amorphous In-Zn oxide (In:Zn = 2:1), O atom (bonded to 3 In and 1 Zn at 2.05 to 2.34 Å), defect-free, quenched sample 8 / LAK on r2SCAN geometries (remark: such values missed their lab check; a learned potential made the glass) / quadrupole coupling C_Q of ¹⁷O: -3.30 MHz
amorphous ternary oxide containing indium and zinc in a mole ratio of 1 to 3, O atom (bonded to 4 Zn; 2.95 Å from the defect) at interstitial H (charge -1; as a hydroxyl; nearest metals Zn at 2.5 Å, Zn at 2.6 Å, Zn at 2.7 Å, Zn at 2.7 Å and Zn at 2.8 Å) / r²SCAN (remark: such values missed their lab check; a learned potential made the glass; it may ionize in a larger cell; metals trap two of the electrons, and in HSE06 such forms are almost never as stable as charge +1; includes a lasting rearrangement of the glass; the sign means little, as η is near 1) / quadrupole coupling C_Q of ¹⁷O: -1.34 MHz / field-gradient asymmetry η: 0.97
amorphous 2:1:2 indium-gallium-zinc oxide, O atom (bonded to 3 In and 1 Zn; 2.78 Å from the defect) at an O vacancy holding one H (charge +1; as H on metal; the missing O was bonded to 2 Ga and 1 Zn; nearest metals Ga at 1.7 Å, Zn at 2.1 Å, Ga at 2.8 Å, Zn at 2.9 Å and In at 3.4 Å) / r²SCAN (remark: such values missed their lab check; a learned potential made the glass; includes a lasting rearrangement of the glass; the sign means little, as η is near 1) / quadrupole coupling C_Q of ¹⁷O: 1.90 MHz / field-gradient asymmetry η: 0.97
amorphous ternary oxide containing gallium and zinc in a mole ratio of 5 to 1, O atom (bonded to 3 Ga; 2.36 Å from the defect) at an O vacancy (charge +2; the missing O was bonded to 3 Ga and 1 Zn; nearest metals Zn at 2.3 Å, Ga at 2.4 Å, Ga at 2.5 Å, Ga at 2.6 Å and Ga at 3.2 Å) / HSE06 on r2SCAN geometries (remark: such values missed their lab check; a learned potential made the glass; includes a lasting rearrangement of the glass) / quadrupole coupling C_Q of ¹⁷O: 5.02 MHz
amorphous InGaZnO4 of low density (5.24 g/cm³), O atom (bonded to 2 In and 2 Zn; 2.87 Å from the defect) at an O vacancy holding one H (charge -1; as H on metal; the missing O was bonded to 2 In and 1 Zn; nearest metals In at 1.5 Å, In at 1.8 Å, Zn at 2.1 Å, Ga at 3.3 Å and Zn at 3.5 Å) / r²SCAN (remark: such values missed their lab check; a learned potential made the glass; it may ionize in a larger cell; metals trap two of the electrons, and in HSE06 such forms are almost never as stable as charge +1) / quadrupole coupling C_Q of ¹⁷O: -1.27 MHz / field-gradient asymmetry η: 0.66
amorphous 3:1:1 indium-gallium-zinc oxide, O atom (bonded to 3 In; 3.20 Å from the defect) at interstitial H (charge +1; as a hydroxyl; nearest metals Ga at 2.4 Å, In at 2.6 Å, Ga at 2.6 Å, In at 2.9 Å and In at 2.9 Å) / LAK on r2SCAN geometries (remark: such values missed their lab check; a learned potential made the glass) / quadrupole coupling C_Q of ¹⁷O: 4.32 MHz
amorphous 1:2:1 indium-gallium-zinc oxide, O atom (bonded to 1 In, 1 Ga and 1 Zn; 2.73 Å from the defect) at interstitial H (charge -1; as H on metal; nearest metals Zn at 1.7 Å, Ga at 1.9 Å, Zn at 2.4 Å, Ga at 2.5 Å and In at 3.4 Å) / HSE06 on r2SCAN geometries (remark: such values missed their lab check; a learned potential made the glass; usually not the lowest form at this charge) / quadrupole coupling C_Q of ¹⁷O: 5.23 MHz
amorphous 5:1:6 indium-gallium-zinc oxide, O atom (bonded to 1 In, 1 Ga and 2 Zn; to 1 In and 3 Zn without the defect; 2.80 Å from the defect) at interstitial H (charge -1; as a hydroxyl; nearest metals Zn at 2.4 Å, Zn at 2.4 Å, Zn at 2.4 Å, Ga at 2.6 Å and In at 2.7 Å) / HSE06 on r2SCAN geometries (remark: such values missed their lab check; a learned potential made the glass; it may ionize in a larger cell; metals trap two of the electrons, and in HSE06 such forms are almost never as stable as charge +1; includes a lasting rearrangement of the glass) / quadrupole coupling C_Q of ¹⁷O: 2.71 MHz
amorphous ternary oxide containing indium and gallium in a mole ratio of 1 to 2, O atom (bonded to 2 In and 1 Ga; 3.46 Å from the defect) at an O vacancy holding one H (charge -1; as H on metal; the missing O was bonded to 1 In and 2 Ga; nearest metals Ga at 1.7 Å, Ga at 1.9 Å, In at 2.2 Å, In at 3.2 Å and Ga at 3.5 Å) / LAK on r2SCAN geometries (remark: such values missed their lab check; a learned potential made the glass; the structure isn't a minimum in HSE06; metals trap two of the electrons, and in HSE06 such forms are almost never as stable as charge +1) / quadrupole coupling C_Q of ¹⁷O: 4.82 MHz
amorphous ternary oxide containing indium and gallium in a mole ratio of 1 to 5, O atom (bonded to 3 Ga; 2.87 Å from the defect) at an O vacancy (charge +2; the missing O was bonded to 3 Ga; nearest metals Ga at 2.0 Å, Ga at 2.0 Å, Ga at 2.3 Å, Ga at 2.8 Å and Ga at 3.0 Å) / r²SCAN (remark: such values missed their lab check; a learned potential made the glass) / quadrupole coupling C_Q of ¹⁷O: 5.31 MHz / field-gradient asymmetry η: 0.12
amorphous ternary oxide containing gallium and zinc in a mole ratio of 1 to 1, O atom (of a hydroxyl; neighbours Ga at 1.89 Å (which has 4 O), Zn at 2.01 Å (4 O), Zn at 2.25 Å (4 O); H at 1.011 Å; 1.01 Å from the defect) at interstitial H (charge +1; as a hydroxyl; nearest metals Ga at 2.3 Å, Zn at 2.4 Å, Zn at 2.5 Å, Ga at 2.7 Å and Ga at 2.8 Å) / LAK on r2SCAN geometries (remark: such values missed their lab check; a learned potential made the glass; the sign means little, as η is near 1) / quadrupole coupling C_Q of ¹⁷O: 4.31 MHz / field-gradient asymmetry η: 0.90
amorphous ternary oxide containing indium and gallium in a mole ratio of 2 to 1, O atom (bonded to 2 In and 1 Ga; 3.25 Å from the defect) at an O vacancy (charge 0; the missing O was bonded to 3 In; nearest metals In at 1.6 Å, In at 1.9 Å, In at 2.3 Å, In at 3.3 Å and In at 3.5 Å) / LAK on r2SCAN geometries (remark: such values missed their lab check; a learned potential made the glass) / quadrupole coupling C_Q of ¹⁷O: 4.52 MHz